## (0 1 0) orthorhombic-II HfO2 surface, 6.6 Å thick film
DFT-HSE06 results
computed energy gap: 6.6 eV
lab value: bulk HfO2 (phase not stated): band gap 5.8 eV (approximate)

## SrMg5S6 [C2/m]
SCAN+rVV10 results
electron effective mass: 0.47 m_e

## (11-20) In4GaAsSb4 surface [R3m], 6.7 Å thick film
HSEsol results
computed E_g (direct): 0.997 eV

## Nb5Te4 [I4/m], N on the Te site, 1 of 12 replaced
rev-vdW-DF2 results
remark: doubtful: it includes the strain energy of another functional's geometry
substitution energy: -0.2 eV

## NaSe2 [I-42d]
DFT-r2SCAN results
computed max. energy gap near E_F: 1.509 eV
computed electronic gap between occupied and empty levels: 1.509 eV

## Zr4N5 [I4/m], (100) surface, 3.6 Å film
MS0 results
remark: doubtful
electron work function: 2.1 eV

## MgCd3Zn2S6, (10-10) slab, ~12 Å thick ({11-20} of the parent hexagonal lattice)
WC results
electron affinity χ: 4.1 eV

## (0 1 0) Zr4Co surface [Ibam], 18.9 Å thick film
DFT (LDA) results
remark: doubtful: it includes the strain energy of another functional's geometry
E_surf: 1.8 J m⁻²

## In2GaAl4P7 [Cm]
DFT-HSE06 results
computed max. energy gap near E_F: 2.143 eV
computed electronic gap between occupied and empty levels: 2.143 eV

## (1 1 0) BaGa2Si2 surface [Cmcm], 11.9 Å thick film
DFT-r2SCAN results
electron work function: 3.0 eV

## In6GaAlP8 [R3m], neutral In vacancy (site 5 of 6), 48-atom cell
DFT-HSE06 results
remark: doubtful
computed max. energy gap near E_F: 0.525 eV

## KGaH [C2/m]
DFT-r2SCAN results
remark: doubtful
mean nearest-neighbour distance: 2.057 Å

## Pb8Bi4IBr3 [R-3m]
DFT-PBEsol results
mean atomic volume: 34 Å^3/atom

## (1 0 0) NbSn2 surface [I4/mmm], 3.6 Å thick film
AM05 results
density of electronic states g(E) within roughly 0.2 eV on either side of the Fermi level: 1.335 states/eV per atom

## Fr2TlAlF6 [Fm-3m], Zn on the Al site, 1 of 4 replaced
DFT-PBEsol results
computed max. energy gap near E_F: 4.630 eV
computed electronic gap between occupied and empty levels: 0.000 eV

## Sc2HfGa [P4/mmm]
PET-MAD-S 1.6 (machine-learned potential) results
mean atomic volume: 21 Å^3/atom